The band of the umbrella of SiH3 bonded to Si (mixed with the wag of SiH2 bonded to C and Si; one mode per cell) at the reacting site after the step Si2H6(g) → Si2H5* + H* (at the two atoms of one dimer (bare Si and bare C)) on clean Si(001)-(2×1) surface (2.4 nm² cell) was studied in rev-vdW-DF2 (remark: not checked against measurements; the product may have lower forms), where its infrared intensity (per cell, field normal to the surface) equals 0.3 km/mol.